Relaxed structures from a DFT study of interstitial O at the threading edge (a-type) dislocation in GaN (P63mc)

They can include metastable forms and reference structures, such as a clean host or a free molecule. Learned potentials proposed many of the starting structures, and made any amorphous part.

The defect in the perfect supercell (Ga336N336O, charge +2, net moment 1.1 μB), relaxed in r2SCAN:
673
Lattice="17.5099 -19.2996 0 20.6935 19.2996 0 0 0 10.3674" pbc="T T T"
Ga 17.51 -17.804 0.033
Ga 22.315 -14.698 0.002
Ga 11.131 -11.94 0.002
Ga 14.285 -11.878 0.009
Ga 17.51 -11.901 0.013
Ga 20.735 -11.876 0.009
Ga 23.889 -11.938 0.003
Ga 12.718 -9.162 0.002
Ga 15.913 -9.162 0.006
Ga 19.107 -9.162 0.006
Ga 22.302 -9.161 0.003
Ga 14.322 -6.418 0
Ga 17.51 -6.416 0.001
Ga 20.698 -6.418 0
Ga 7.966 4.597 -0.001
Ga 33.399 4.6 0.001
Ga 15.725 -14.532 0.113
Ga 19.294 -14.531 0.113
N 17.51 -17.463 1.919
N 7.957 -6.434 1.948
N 27.063 -6.432 1.949
N 30.245 -6.437 1.946
N 6.366 -3.68 1.946
N 9.547 -3.673 1.948
N 12.731 -3.671 1.95
N 25.473 -3.673 1.949
N 28.655 -3.677 1.947
N 31.837 -3.682 1.945
N 1.593 -0.939 1.936
N 4.773 -0.923 1.944
N 7.956 -0.919 1.948
N 11.139 -0.917 1.949
N 14.324 -0.916 1.949
N 17.509 -0.916 1.949
N 20.695 -0.916 1.949
N 23.88 -0.917 1.948
N 27.064 -0.919 1.948
N 30.247 -0.921 1.947
N 33.43 -0.925 1.944
N 36.61 -0.939 1.936
N 3.186 1.842 1.944
N 9.548 1.839 1.949
N 12.732 1.839 1.949
N 15.916 1.838 1.949
N 19.102 1.838 1.948
N 22.287 1.837 1.948
N 25.472 1.837 1.948
N 28.656 1.837 1.948
N 31.838 1.837 1.95
N 35.017 1.841 1.944
N 11.141 4.595 1.949
N 14.324 4.593 1.948
N 17.509 4.591 1.948
N 20.694 4.591 1.947
N 23.879 4.591 1.947
N 27.062 4.592 1.948
N 12.733 7.349 1.948
N 15.917 7.346 1.947
N 19.102 7.345 1.946
N 22.286 7.345 1.946
N 25.47 7.346 1.947
N 28.653 7.35 1.95
N 11.143 10.108 1.949
N 14.325 10.102 1.947
N 17.509 10.099 1.945
N 20.694 10.098 1.945
N 23.878 10.1 1.946
N 27.061 10.104 1.947
N 15.917 12.855 1.945
N 19.101 12.852 1.943
N 22.286 12.852 1.943
N 25.47 12.856 1.945
N 17.508 15.607 1.943
N 20.693 15.606 1.94
N 23.878 15.609 1.943
N 15.879 -14.668 2.028
N 19.141 -14.667 2.029
N 22.292 -14.698 1.954
N 11.14 -11.943 1.955
N 14.315 -11.925 1.962
N 17.51 -11.931 1.965
N 20.704 -11.924 1.962
N 23.88 -11.941 1.956
N 9.549 -9.188 1.95
N 12.727 -9.177 1.955
N 15.915 -9.177 1.959
N 19.105 -9.177 1.959
N 22.293 -9.176 1.956
N 25.472 -9.186 1.951
N 11.138 -6.426 1.95
N 14.323 -6.424 1.953
N 17.51 -6.423 1.954
N 20.696 -6.424 1.953
N 23.882 -6.425 1.951
N 15.917 -3.67 1.951
N 19.102 -3.67 1.951
N 22.288 -3.671 1.95
N 6.365 1.839 1.951
N 7.96 4.597 1.952
N 30.244 4.595 1.951
N 33.421 4.599 1.954
N 9.551 7.353 1.951
Ga 14.294 -15.632 2.615
Ga 17.51 -15.602 2.562
Ga 20.726 -15.631 2.615
Ga 12.727 -12.858 2.598
Ga 22.293 -12.856 2.598
Ga 15.908 -12.813 2.627
Ga 19.112 -12.812 2.627
Ga 11.138 -10.103 2.593
Ga 14.317 -10.084 2.601
Ga 17.51 -10.083 2.6
Ga 20.703 -10.083 2.601
Ga 23.882 -10.1 2.594
Ga 27.062 -10.107 2.59
Ga 28.653 -7.353 2.587
Ga 9.549 -7.35 2.589
Ga 12.73 -7.338 2.593
Ga 15.916 -7.335 2.595
Ga 19.104 -7.335 2.595
Ga 22.29 -7.337 2.593
Ga 25.472 -7.347 2.59
Ga 4.779 -4.608 2.584
Ga 7.959 -4.597 2.586
Ga 11.14 -4.589 2.589
Ga 14.324 -4.585 2.591
Ga 17.51 -4.584 2.591
Ga 20.695 -4.584 2.591
Ga 23.881 -4.587 2.589
Ga 27.063 -4.594 2.587
Ga 30.244 -4.6 2.585
Ga 3.192 -1.858 2.584
Ga 35.011 -1.859 2.583
Ga 6.369 -1.844 2.585
Ga 9.549 -1.837 2.587
Ga 12.732 -1.833 2.589
Ga 15.917 -1.831 2.589
Ga 19.102 -1.831 2.589
Ga 22.287 -1.833 2.588
Ga 25.472 -1.835 2.587
Ga 28.653 -1.84 2.586
Ga 31.834 -1.846 2.584
Ga 1.617 0.897 2.572
Ga 4.782 0.911 2.586
Ga 7.96 0.918 2.588
Ga 11.141 0.921 2.588
Ga 14.324 0.922 2.588
Ga 17.509 0.922 2.588
Ga 20.695 0.921 2.588
Ga 23.879 0.92 2.587
Ga 27.062 0.918 2.587
Ga 30.243 0.915 2.587
Ga 33.421 0.909 2.586
Ga 36.587 0.896 2.572
Ga 6.376 3.677 2.594
Ga 9.553 3.676 2.59
Ga 12.733 3.676 2.588
Ga 15.917 3.676 2.587
Ga 19.102 3.675 2.587
Ga 22.286 3.675 2.587
Ga 25.47 3.674 2.587
Ga 28.651 3.674 2.588
Ga 31.827 3.674 2.593
Ga 7.962 6.436 2.592
Ga 11.142 6.433 2.589
Ga 14.325 6.431 2.587
Ga 17.509 6.429 2.586
Ga 20.694 6.429 2.586
Ga 23.878 6.429 2.586
Ga 27.061 6.43 2.588
Ga 30.242 6.434 2.591
Ga 12.733 9.187 2.587
Ga 15.916 9.184 2.586
Ga 19.101 9.182 2.585
Ga 22.286 9.182 2.585
Ga 25.47 9.184 2.586
Ga 28.652 9.188 2.588
Ga 14.324 11.939 2.585
Ga 17.508 11.936 2.584
Ga 20.693 11.934 2.583
Ga 23.879 11.936 2.584
Ga 27.062 11.941 2.586
Ga 15.913 14.691 2.584
Ga 19.1 14.687 2.581
Ga 22.287 14.687 2.582
Ga 20.693 17.438 2.579
N 17.51 -15.633 4.539
N 11.143 -10.108 4.545
N 23.877 -10.105 4.546
N 27.059 -10.109 4.542
N 9.551 -7.352 4.541
N 28.651 -7.355 4.54
N 12.733 -7.344 4.545
N 15.917 -7.342 4.547
N 19.102 -7.341 4.547
N 22.287 -7.343 4.545
N 25.469 -7.35 4.542
N 4.78 -4.606 4.536
N 7.96 -4.598 4.539
N 11.141 -4.591 4.541
N 14.325 -4.588 4.543
N 17.51 -4.587 4.544
N 20.694 -4.587 4.543
N 23.879 -4.59 4.542
N 27.062 -4.595 4.54
N 30.244 -4.6 4.538
N 3.19 -1.855 4.534
N 35.013 -1.856 4.533
N 6.368 -1.843 4.538
N 9.549 -1.837 4.54
N 12.732 -1.834 4.541
N 15.917 -1.833 4.542
N 19.102 -1.833 4.542
N 22.287 -1.834 4.541
N 25.471 -1.836 4.54
N 28.654 -1.84 4.539
N 31.836 -1.845 4.537
N 1.611 0.894 4.51
N 4.775 0.914 4.54
N 7.956 0.918 4.541
N 11.14 0.92 4.541
N 14.324 0.921 4.541
N 17.509 0.921 4.541
N 20.694 0.921 4.54
N 23.879 0.92 4.54
N 27.064 0.918 4.54
N 30.247 0.916 4.54
N 33.428 0.912 4.539
N 36.593 0.893 4.51
N 6.367 3.676 4.547
N 9.549 3.676 4.542
N 12.732 3.676 4.541
N 15.916 3.675 4.54
N 19.102 3.675 4.54
N 22.287 3.674 4.539
N 25.471 3.674 4.54
N 28.655 3.673 4.541
N 31.837 3.674 4.546
N 7.957 6.434 4.545
N 11.14 6.432 4.541
N 14.324 6.43 4.54
N 17.509 6.429 4.539
N 20.694 6.428 4.538
N 23.879 6.429 4.539
N 27.064 6.429 4.54
N 30.247 6.431 4.544
N 12.732 9.186 4.54
N 15.916 9.184 4.538
N 19.101 9.182 4.537
N 22.287 9.182 4.537
N 25.471 9.184 4.538
N 28.655 9.187 4.541
N 14.323 11.939 4.538
N 17.508 11.937 4.536
N 20.694 11.936 4.535
N 23.879 11.937 4.536
N 27.064 11.941 4.538
N 15.914 14.692 4.535
N 19.1 14.69 4.533
N 22.287 14.691 4.534
N 20.694 17.445 4.529
N 14.312 -15.633 4.557
N 20.708 -15.631 4.558
N 12.736 -12.866 4.551
N 22.284 -12.864 4.551
N 15.917 -12.841 4.567
N 19.103 -12.841 4.567
N 14.324 -10.097 4.552
N 17.51 -10.096 4.554
N 20.696 -10.096 4.553
Ga 17.51 -17.522 5.09
Ga 15.893 -14.686 5.141
Ga 19.126 -14.686 5.142
Ga 22.297 -14.7 5.195
Ga 11.139 -11.944 5.185
Ga 14.313 -11.929 5.196
Ga 17.51 -11.924 5.206
Ga 20.707 -11.928 5.197
Ga 23.882 -11.941 5.186
Ga 9.549 -9.189 5.181
Ga 12.728 -9.178 5.185
Ga 15.916 -9.175 5.189
Ga 19.104 -9.174 5.189
Ga 22.292 -9.177 5.186
Ga 25.471 -9.187 5.183
Ga 7.959 -6.436 5.179
Ga 11.139 -6.427 5.181
Ga 14.324 -6.423 5.184
Ga 17.51 -6.422 5.185
Ga 20.696 -6.423 5.184
Ga 23.881 -6.426 5.182
Ga 27.062 -6.433 5.18
Ga 30.244 -6.438 5.178
Ga 6.368 -3.683 5.177
Ga 9.549 -3.675 5.179
Ga 12.732 -3.671 5.181
Ga 15.917 -3.669 5.182
Ga 19.102 -3.669 5.182
Ga 22.287 -3.671 5.181
Ga 25.472 -3.674 5.18
Ga 28.653 -3.679 5.178
Ga 31.835 -3.685 5.176
Ga 1.597 -0.949 5.165
Ga 4.779 -0.929 5.176
Ga 7.959 -0.921 5.178
Ga 11.141 -0.918 5.18
Ga 14.325 -0.916 5.18
Ga 17.509 -0.916 5.181
Ga 20.695 -0.916 5.18
Ga 23.879 -0.918 5.179
Ga 27.063 -0.92 5.179
Ga 30.244 -0.924 5.177
Ga 33.424 -0.93 5.175
Ga 36.606 -0.949 5.165
Ga 3.189 1.827 5.182
Ga 6.369 1.836 5.181
Ga 9.55 1.838 5.18
Ga 12.732 1.838 5.18
Ga 15.917 1.838 5.18
Ga 19.102 1.837 5.179
Ga 22.287 1.837 5.179
Ga 25.471 1.836 5.179
Ga 28.654 1.835 5.179
Ga 31.834 1.833 5.18
Ga 35.014 1.825 5.181
Ga 7.963 4.597 5.183
Ga 11.142 4.594 5.181
Ga 14.325 4.593 5.179
Ga 17.509 4.591 5.179
Ga 20.694 4.591 5.178
Ga 23.879 4.591 5.178
Ga 27.062 4.592 5.179
Ga 30.241 4.594 5.182
Ga 33.416 4.598 5.194
Ga 12.733 7.349 5.179
Ga 15.917 7.346 5.178
Ga 19.102 7.345 5.177
Ga 22.286 7.345 5.177
Ga 25.47 7.346 5.178
Ga 28.652 7.35 5.181
Ga 9.552 7.353 5.182
Ga 11.143 10.108 5.18
Ga 14.324 10.102 5.178
Ga 17.509 10.099 5.176
Ga 20.694 10.098 5.176
Ga 23.878 10.099 5.177
Ga 27.062 10.103 5.178
Ga 15.915 12.853 5.175
Ga 19.101 12.85 5.174
Ga 22.286 12.851 5.174
Ga 25.471 12.855 5.176
Ga 17.506 15.603 5.172
Ga 20.694 15.601 5.171
Ga 23.881 15.604 5.173
N 17.51 -17.558 7.029
N 15.915 -14.696 7.118
N 19.104 -14.695 7.119
N 22.278 -14.703 7.148
N 11.143 -11.946 7.138
N 14.323 -11.939 7.146
N 20.696 -11.938 7.147
N 23.877 -11.944 7.139
N 9.55 -9.19 7.134
N 12.73 -9.182 7.137
N 15.917 -9.18 7.142
N 19.103 -9.18 7.142
N 22.29 -9.181 7.138
N 25.47 -9.187 7.135
N 7.958 -6.435 7.131
N 11.139 -6.428 7.133
N 14.324 -6.425 7.136
N 17.51 -6.424 7.137
N 20.696 -6.425 7.137
N 23.881 -6.427 7.134
N 27.062 -6.432 7.132
N 30.244 -6.438 7.13
N 6.366 -3.68 7.13
N 9.548 -3.674 7.132
N 12.732 -3.671 7.133
N 15.917 -3.67 7.135
N 19.102 -3.67 7.135
N 22.288 -3.671 7.134
N 25.472 -3.673 7.132
N 28.654 -3.677 7.13
N 31.836 -3.682 7.129
N 1.597 -0.952 7.118
N 36.606 -0.952 7.118
N 4.774 -0.924 7.129
N 7.956 -0.919 7.131
N 11.139 -0.917 7.132
N 14.324 -0.916 7.133
N 17.509 -0.916 7.133
N 20.695 -0.917 7.133
N 23.88 -0.918 7.132
N 27.064 -0.919 7.131
N 30.247 -0.922 7.13
N 33.429 -0.926 7.128
N 3.175 1.834 7.138
N 6.362 1.838 7.134
N 9.546 1.839 7.133
N 12.731 1.838 7.133
N 15.916 1.838 7.132
N 19.102 1.837 7.132
N 22.288 1.837 7.132
N 25.473 1.837 7.132
N 28.657 1.836 7.132
N 31.841 1.835 7.133
N 35.028 1.833 7.138
N 7.955 4.596 7.136
N 11.139 4.594 7.133
N 14.324 4.593 7.132
N 17.509 4.591 7.131
N 20.694 4.591 7.131
N 23.88 4.591 7.131
N 27.064 4.592 7.132
N 30.248 4.594 7.135
N 33.435 4.595 7.147
N 12.732 7.349 7.132
N 15.916 7.346 7.131
N 19.101 7.344 7.13
N 22.287 7.344 7.13
N 25.471 7.346 7.131
N 28.655 7.349 7.133
N 9.549 7.352 7.135
N 11.142 10.108 7.132
N 14.324 10.101 7.13
N 17.509 10.098 7.129
N 20.694 10.097 7.128
N 23.878 10.099 7.129
N 27.062 10.103 7.131
N 19.101 12.85 7.127
N 15.916 12.853 7.128
N 22.286 12.85 7.127
N 25.471 12.854 7.128
N 17.506 15.602 7.124
N 20.693 15.6 7.123
N 23.88 15.603 7.124
N 17.51 -11.936 7.158
Ga 17.51 -15.693 7.407
Ga 1.601 0.879 7.744
Ga 36.603 0.878 7.744
Ga 14.331 -15.628 7.774
Ga 20.688 -15.626 7.775
Ga 12.731 -12.86 7.781
Ga 22.289 -12.859 7.782
Ga 15.916 -12.848 7.782
Ga 19.104 -12.848 7.782
Ga 11.14 -10.104 7.775
Ga 14.321 -10.091 7.777
Ga 17.51 -10.087 7.785
Ga 20.699 -10.09 7.778
Ga 23.88 -10.102 7.776
Ga 27.061 -10.108 7.773
Ga 9.55 -7.351 7.772
Ga 28.652 -7.354 7.771
Ga 12.731 -7.341 7.774
Ga 15.916 -7.337 7.777
Ga 19.103 -7.337 7.777
Ga 22.289 -7.34 7.775
Ga 25.471 -7.348 7.773
Ga 4.781 -4.61 7.766
Ga 7.959 -4.597 7.77
Ga 11.14 -4.59 7.772
Ga 14.324 -4.586 7.774
Ga 17.51 -4.584 7.775
Ga 20.695 -4.585 7.774
Ga 23.88 -4.588 7.772
Ga 27.062 -4.594 7.771
Ga 30.243 -4.6 7.769
Ga 3.194 -1.865 7.759
Ga 35.009 -1.866 7.758
Ga 6.37 -1.844 7.768
Ga 9.549 -1.837 7.771
Ga 12.732 -1.833 7.772
Ga 15.917 -1.832 7.773
Ga 19.102 -1.832 7.773
Ga 22.287 -1.833 7.772
Ga 25.471 -1.835 7.771
Ga 28.653 -1.84 7.77
Ga 31.833 -1.846 7.768
Ga 4.778 0.911 7.771
Ga 7.958 0.918 7.771
Ga 11.14 0.92 7.772
Ga 14.324 0.922 7.772
Ga 17.509 0.922 7.772
Ga 20.695 0.921 7.771
Ga 23.88 0.92 7.771
Ga 27.063 0.918 7.771
Ga 30.245 0.915 7.77
Ga 33.425 0.909 7.77
Ga 6.369 3.675 7.773
Ga 9.55 3.676 7.773
Ga 12.732 3.676 7.772
Ga 15.916 3.676 7.771
Ga 19.102 3.675 7.771
Ga 22.287 3.675 7.77
Ga 25.471 3.674 7.771
Ga 28.654 3.674 7.771
Ga 31.834 3.672 7.772
Ga 7.96 6.436 7.775
Ga 11.142 6.432 7.772
Ga 14.324 6.43 7.771
Ga 17.509 6.429 7.77
Ga 20.694 6.428 7.769
Ga 23.879 6.429 7.77
Ga 27.062 6.43 7.771
Ga 30.244 6.433 7.774
Ga 12.733 9.186 7.771
Ga 15.916 9.183 7.769
Ga 19.101 9.181 7.768
Ga 22.286 9.181 7.768
Ga 25.47 9.183 7.769
Ga 28.653 9.188 7.772
Ga 14.323 11.938 7.768
Ga 17.507 11.935 7.767
Ga 20.694 11.933 7.766
Ga 23.879 11.935 7.767
Ga 27.063 11.94 7.769
Ga 15.912 14.688 7.766
Ga 19.099 14.684 7.763
Ga 22.288 14.685 7.764
Ga 20.693 17.432 7.757
O 17.51 -16.215 9.276
N 14.334 -15.617 9.736
N 20.687 -15.615 9.736
N 12.731 -12.859 9.736
N 22.289 -12.858 9.737
N 15.883 -12.774 9.737
N 19.137 -12.773 9.738
N 11.141 -10.104 9.729
N 14.313 -10.064 9.729
N 17.51 -10.077 9.737
N 20.707 -10.063 9.729
N 23.88 -10.102 9.73
N 27.06 -10.109 9.726
N 9.551 -7.351 9.725
N 28.651 -7.355 9.723
N 12.729 -7.333 9.727
N 15.917 -7.333 9.73
N 19.103 -7.332 9.73
N 22.292 -7.332 9.727
N 25.47 -7.348 9.726
N 4.786 -4.615 9.719
N 7.96 -4.597 9.723
N 11.14 -4.587 9.724
N 14.325 -4.584 9.726
N 17.51 -4.583 9.727
N 20.695 -4.584 9.726
N 23.881 -4.586 9.725
N 27.062 -4.595 9.723
N 30.242 -4.6 9.721
N 3.21 -1.88 9.712
N 34.993 -1.881 9.711
N 6.37 -1.842 9.721
N 9.549 -1.836 9.723
N 12.732 -1.833 9.725
N 15.917 -1.831 9.725
N 19.102 -1.831 9.725
N 22.287 -1.832 9.725
N 25.472 -1.835 9.723
N 28.653 -1.84 9.722
N 31.833 -1.845 9.72
N 1.632 0.828 9.708
N 36.572 0.828 9.707
N 4.771 0.918 9.724
N 7.956 0.919 9.725
N 11.139 0.921 9.724
N 14.324 0.922 9.724
N 17.509 0.922 9.724
N 20.695 0.922 9.724
N 23.88 0.92 9.723
N 27.064 0.918 9.723
N 30.247 0.915 9.723
N 33.433 0.916 9.723
N 6.371 3.674 9.726
N 9.55 3.675 9.725
N 12.732 3.676 9.724
N 15.916 3.675 9.723
N 19.102 3.675 9.723
N 22.287 3.674 9.723
N 25.471 3.674 9.723
N 28.654 3.673 9.724
N 31.832 3.671 9.726
N 7.96 6.434 9.728
N 11.141 6.431 9.725
N 14.324 6.43 9.723
N 17.509 6.429 9.722
N 20.694 6.428 9.722
N 23.879 6.428 9.722
N 27.063 6.429 9.724
N 30.244 6.431 9.727
N 12.731 9.185 9.723
N 15.915 9.182 9.722
N 19.101 9.181 9.721
N 22.287 9.181 9.721
N 25.472 9.183 9.722
N 28.654 9.186 9.724
N 14.321 11.936 9.721
N 17.506 11.934 9.72
N 20.694 11.933 9.719
N 23.881 11.935 9.72
N 27.065 11.938 9.722
N 15.907 14.683 9.718
N 19.097 14.683 9.717
N 22.29 14.684 9.717
N 20.694 17.427 9.713
N 17.51 -15.117 10.066
Ga 9.546 -9.187 10.365
Ga 25.474 -9.185 10.366
Ga 7.958 -6.435 10.362
Ga 11.136 -6.422 10.365
Ga 23.884 -6.42 10.366
Ga 27.063 -6.432 10.363
Ga 30.243 -6.439 10.361
Ga 6.369 -3.683 10.36
Ga 9.549 -3.673 10.363
Ga 12.732 -3.669 10.364
Ga 15.917 -3.667 10.365
Ga 19.103 -3.667 10.365
Ga 22.288 -3.669 10.365
Ga 25.473 -3.672 10.363
Ga 28.653 -3.679 10.362
Ga 31.833 -3.686 10.359
Ga 1.623 -1.009 10.353
Ga 36.58 -1.01 10.353
Ga 4.781 -0.929 10.359
Ga 7.96 -0.921 10.362
Ga 11.141 -0.917 10.363
Ga 14.324 -0.915 10.364
Ga 17.509 -0.915 10.364
Ga 20.695 -0.916 10.364
Ga 23.88 -0.917 10.363
Ga 27.063 -0.92 10.362
Ga 30.243 -0.924 10.361
Ga 33.422 -0.931 10.358
Ga 3.182 1.83 10.363
Ga 6.369 1.834 10.365
Ga 9.55 1.838 10.364
Ga 12.732 1.838 10.364
Ga 15.917 1.838 10.363
Ga 19.102 1.838 10.363
Ga 22.287 1.837 10.363
Ga 25.471 1.836 10.362
Ga 28.654 1.835 10.363
Ga 31.834 1.832 10.364
Ga 35.021 1.828 10.363
Ga 11.143 4.594 10.364
Ga 14.325 4.592 10.363
Ga 17.509 4.591 10.362
Ga 20.694 4.591 10.362
Ga 23.879 4.591 10.362
Ga 27.061 4.592 10.363
Ga 30.238 4.594 10.366
Ga 12.733 7.348 10.363
Ga 15.917 7.345 10.362
Ga 19.101 7.344 10.361
Ga 22.286 7.344 10.361
Ga 25.47 7.346 10.362
Ga 28.651 7.35 10.364
Ga 9.554 7.353 10.365
Ga 11.143 10.107 10.363
Ga 14.324 10.1 10.361
Ga 17.508 10.097 10.36
Ga 20.694 10.096 10.36
Ga 23.879 10.097 10.36
Ga 27.062 10.102 10.362
Ga 15.913 12.848 10.36
Ga 19.1 12.845 10.358
Ga 22.287 12.845 10.358
Ga 25.474 12.849 10.36
Ga 17.497 15.586 10.358
Ga 20.693 15.586 10.355
Ga 23.889 15.587 10.358
